Simulation summary

harmonic transition-state theory on rev-vdW-DF2 run on MoOCl₄* → MoOCl₃* + Cl* on Mo(321) precovered with 10.8 O/nm², surface cell area 1.11 nm² (remark: this method missed its lab check on clean surfaces' barriers; the barrier may be too high, as the path starts above the reactants' lowest state; the layer rearranges into a higher form than its reference, and a lower one may exist; may be too fast, as any rise to the separated fragments isn't counted) finished: log10(s_r) at 300 °C, with s_r the reactive sticking coefficient without blocking by the layer = 0.0
RPBE on rescaled rev-vdW-DF2 geometries run on one Sn-for-Si substitution 0.6 Å deep in C54-type TiSi₂(111) with Si termination, c > b > a cell setting (remark: the same calculation in rev-vdW-DF2 missed its lab check on pure metals; the clean surface is partly reconstructed) finished: E_f(Sn_Si) with μ_Sn from solid α-Sn and μ_Si from solid Si = 0.22 eV, energy change on moving the impurity to this site from an equivalent site 4.4 Å below the surface = -1.22 eV
ωB97M-V//r2SCAN+rVV10 run on dried amorphous SiO2, with strained, exposed Si and 1.4 free OH per nm², reaction SiH3Cl → SiH3* + Cl*, 1.45 nm² cell (remark: r2SCAN+rVV10 missed its lab check on barriers; one patch of a glass that a learned potential made; the slab has a lower form) finished: activation energy from the adsorbed state = 0.69 eV, TS energy relative to separated reactants = 0.15 eV
PW6B95-D3(BJ)//ωB97X-D3(BJ) run on the gas-phase ligand exchange WF6 + BCl3 → WClF5 + BCl2F (remark: not checked against measurements) finished: singlet TS enthalpy at 298 K with respect to the isolated reactants (step 1 of 2) = 77.3 kJ mol⁻¹
transition-state theory with Eckart tunneling on ωB97M-V//ωB97X-D3(BJ) run on gas-phase reaction SiHCl₃ + N₂H₄ → SiCl₃NHNH₂ + H₂ (remark: this method missed its lab check on rates) finished: decadic logarithm of the fraction of reactive collisions in the infinite-pressure limit at 100 °C = -23.5, decadic logarithm of the fraction of reactive collisions in the infinite-pressure limit at 200 °C = -19.8, decadic logarithm of the fraction of reactive collisions in the infinite-pressure limit at 300 °C = -17.3, decadic logarithm of the fraction of reactive collisions in the infinite-pressure limit at 400 °C = -15.4
ωB97X-D3(BJ) run on gaseous GeH2F⁻, singlet, anion of: fluorogermyl radical finished: E_ZPE = 0.392 eV
LDA + Kubo-Greenwood on PBEsol geometries run on Pd2Si (P-62m), randomly placed Si vacancies, 12.2 per 100 lattice sites, or 37% of the Si sites, atoms at rest, averaged over directions (remark: not checked against measurements; part may come from the host's own distortion; the lattice partly rebuilt itself on relaxing; a cell changed shape, which a film might not allow) finished: electrical resistivity in the T → 0 limit = 92.1 μΩ cm, specific residual resistivity of the defects ρ_0/c = 7.6 μΩ cm per % of sites
HSE06-D3(BJ)//r2SCAN+rVV10 run on Si(100)-(2×1) surface with every surface dimer terminated by one F per atom, etch step (*Ge)2SiF2 → the surface without it + SiF2(g) (SiF2 leaving; once the site has reacted with 1 F2; Ge in place of three of the site's Si neighbours), 1.18 nm² surface cell (remark: not checked against measurements) finished: E_rxn to the adsorbed product state = 2.53 eV
r2SCAN+rVV10 run on slab model of the monoclinic HfO₂ (-101) surface (P21/c, free-standing, 8 cation layers), 1 O per face in a 35 Å² surface unit cell, each replaced with 2 Cl (remark: not checked against measurements) finished: average Bader charge per cation in cation layer 1 from each surface, both sides averaged = 2.58 e, average Bader charge per cation in cation layer 2 from each surface, both sides averaged = 2.65 e, average Bader charge per cation in cation layer 3 from each surface, both sides averaged = 2.65 e, average Bader charge per cation in cation layer 4 from each surface, both sides averaged = 2.65 e
dielectric-dependent range-separated hybrid r2SCAN run on Cl on S's site beside Cl on S's site in the same plane in free-standing monolayer 2H-WS2 finished: lowest-energy charge state for a mid-gap Fermi level = 1 e, maximum stable charge state = 2 e, minimum stable charge state = -1 e
ωB97M-V//ωB97X-D3(BJ) run on the gas-phase dissociation GeMe3(NSi2H6)⁺ → GeMe3 + NSi2H6⁺ (rearranged) (remark: not checked against measurements) finished: dissociation energy D_0 = 1.46 eV
DFT (r2SCAN) run on amorphous InGaZnO₄ generated with a cooling rate of 3 K/ps, 24 Ga atoms, no defects, quench #1 (remark: such values missed their lab check; a learned potential made the glass) finished: all-site mean magnitude of C_Q (eQV_zz/h) for ⁷¹Ga = 16.4 MHz, ⁷¹Ga QCC C_Q (mean magnitude over the 15 atoms with oxygen coordination number 4) = 18.7 MHz, ⁷¹Ga QCC C_Q (mean magnitude over the 9 atoms with oxygen coordination number 5) = 12.5 MHz